First-principles data

| formula | symmetry | functional | threshold energy for direct absorption of 1 per micrometer [eV] | theoretical absorption onset energy minus bandgap [eV] | threshold energy for direct absorption of 10 per micrometer [eV] | direct-transition absorption coefficient α(589 nm) [per μm] | limiting efficiency of a 0.5-micrometre-thick solar cell based on the direct absorption spectrum [%] |
|---|---|---|---|---|---|---|---|
| K$_2$SbClF$_6$ | P1 | r²SCAN shifted to the HSE06 gap | 4.00 | 0.22 | 7.81 | 0.00 | 0.0 |
| Li2Pd(OH)6 | P-3 | r²SCAN+rVV10 shifted to the HSE06 gap | 4.16 | 0.29 | 4.40 | 0.00 | 0.0 |
| C15H18ClNO2 | P-1 | r²SCAN+rVV10 shifted to the HSE06 gap | 4.44 | 0.01 | 4.72 | 0.00 | 0.0 |
| cesium actinium bismuth sulfide Cs$_4$Ac$_3$BiS$_8$ | R$\bar{3}$m | r²SCAN shifted to the HSE06 gap with spin–orbit coupling | 2.99 | 0.11 | 3.08 | 0.00 | 4.5 |
| ordered K$_{0.5}$Li$_{0.5}$InBr$_4$ | I$\bar{4}$m2 | r²SCAN+rVV10 shifted to the HSE06 gap | 3.94 | 0.03 | 4.53 | 0.00 | 0.1 |
| lithium silver bismuth chloride Li$_2$AgBiCl$_6$ | R3 | r²SCAN shifted to the HSE06 gap with spin–orbit coupling | 3.63 | 0.21 | 3.63 | 0.00 | 0.7 |
| cerium thorium oxide CeThO$_4$ | P4/mmm | r²SCAN shifted to the HSE06 gap | 3.61 | 0.36 | 3.73 | 0.00 | 1.0 |
| C$_7$H$_{12}$N$_2$O$_2$ | P$\bar{1}$ | r²SCAN+rVV10 shifted to the HSE06 gap | 6.27 | 0.13 | 6.47 | 0.00 | 0.0 |
| Cs$_2$SiH$_6$ | P$\bar{3}$m1 | r²SCAN shifted to the HSE06 gap | 4.47 | 1.21 | 4.89 | 0.00 | 0.1 |
| sodium tantalum oxide NaTa$_3$O$_8$ | Ibam | r²SCAN shifted to the HSE06 gap | 4.49 | 0.22 | 5.24 | 0.00 | 0.0 |
| radium actinium bismuth oxide Ra$_2$AcBiO$_6$ | R$\bar{3}$ | r²SCAN shifted to the HSE06 gap | 4.00 | 0.61 | 4.24 | 0.00 | 0.0 |
| SbOF | P2$_1$/c | r²SCAN+rVV10 shifted to the HSE06 gap | 4.53 | 0.13 | 4.72 | 0.00 | 0.0 |
| NaLa(NH$_2$)$_4$ | Cc | r²SCAN shifted to the HSE06 gap | 4.57 | 0.44 | 5.32 | 0.00 | 0.0 |
| rubidium actinium bismuth sulfide Rb$_4$Ac$_3$BiS$_8$ | R$\bar{3}$m | r²SCAN+rVV10 shifted to the HSE06 gap | 3.60 | 0.13 | 3.81 | 0.00 | 0.8 |
| strontium osmium oxide SrOsO$_5$ | Cc | r²SCAN shifted to the HSE06 gap | 3.03 | 0.20 | 3.52 | 0.00 | 3.9 |
| Tl3Cd2MnF9 | P-3m1 | r²SCAN+U shifted to the HSE06 gap | 3.98 | 0.47 | 5.69 | 0.00 | 0.1 |